Computed values

- Pd4InSb12 in Im-3: r2SCAN+rVV10 EFG Vzz (Pd) -0.70 ×10²¹ V/m², (Vxx − Vyy)/Vzz at the Pd site 0.00, abs(CQ) for Pd 11.1 MHz, position of the highest-frequency peak in the palladium NQR spectrum 3.33 MHz, EFG Vzz (In) 0.00 ×10²¹ V/m², EFG Vzz (Sb) -7.63 ×10²¹ V/m²
- Ta2Nb5Pd2 in P-1: r2SCAN worst-axis ρ0λ 12.7 ×10⁻¹⁶ Ω m²
- tetragonal Co3FeHf4 in #139: r2SCAN (remark: metallic, and in good metals electrons carry most of the heat) K/G 1.83, longitudinal sound velocity vL 4.62 km s⁻¹, transverse wave speed cT 2.60 km s⁻¹, average speed of sound 2.89 km s⁻¹, ΘD 343 K, glass limit of κ_lat 0.87 W m-1 K-1
- Rh5Al2Si in Pbam: r2SCAN optical dielectric constant (real part, 633 nm) 2.4, absorptive part ε2 of the complex permittivity for 633 nm light 28
- Gd2Ge2O7 in P-1: r2SCAN electron effective mass at 17° from [1−10] 0.51 mₑ, electron effective mass at 12° from [011] 0.55 mₑ, electron effective mass at 26° from [11−1] 0.56 mₑ
- Fe6NiPt12 in R-3: r2SCAN net magnetization 1.3 Bohr magnetons per atom
- NaAcW2O8 in I-4: r2SCAN electron density-of-states effective mass 3.5 mₑ, effective DOS Nc (T = 300 K) 1.6e+20 cm^-3, splitting between the lowest and second-lowest conduction bands 0.16 eV, hole effective mass 3.9 mₑ, valence-band density-of-states effective mass 8.7 mₑ, effective density of states at the valence band edge at 300 K 6.4e+20 cm^-3
- orthorhombic TiNa2Cl4 in #55: HSE06 computed VBM–CBM gap 3.0 eV